DFT results

When a NiGa contact to InAlP2(110) is calculated with r2SCAN, the interfacial energy is 0.917 J/m².
When a stack of two CrI3 monolayers is calculated with r2SCAN+rVV10 (remark: this method failed a lab check: normal stiffness), the out-of-plane interlayer stiffness is 37.8 GPa/nm.
We ran r2SCAN+rVV10 on P4/mmm CoPt(001) on Fm-3m TiN(100) and found that its work of separation W_sep is 2.91 J/m², its shortest interatomic distance across the interface is 1.91 angstrom and its work function difference (CoPt minus TiN) is 1.69 eV.
We ran r2SCAN+rVV10 on a film of CuPd(110) on La2O3(0001) and found that its interface spacing is 1.96 angstrom.
We ran r2SCAN+rVV10 on Re(0001) (P63/mmc) on SrN2O6(111) (Pa-3) and found that its shortest interatomic distance across the interface is 2.00 angstrom and its interface dipole (ID) is -0.228 eV.
When the CdTe(110) (F-43m)/Zr3GeO8(101) (I-42m) interface is calculated with r2SCAN+rVV10 with HSE06 band edges, the band offset VBM(CdTe) − VBM(Zr3GeO8) is 2.67 eV and the band offset CBM(CdTe) − CBM(Zr3GeO8) is -1.75 eV.
When Ni3Sn4(001) (C2/m) on Sr2TiO4(001) (I4/mmm) is calculated with r2SCAN+rVV10 with HSE06 band edges (remark: this method failed a lab check: a barrier's change between two metals on one substrate), the Schottky barrier to the conduction band is 0.366 eV and the Schottky barrier to the valence band is 3.17 eV.
We ran r2SCAN+rVV10 on Pm-3m VRh3(111) on P63/mmc Ta2AlC(0001) and found that its work of separation W_sep is 6.05 J/m², its shortest interatomic distance across the interface is 2.53 angstrom and its work function difference (VRh3 minus Ta2AlC) is 0.0293 eV.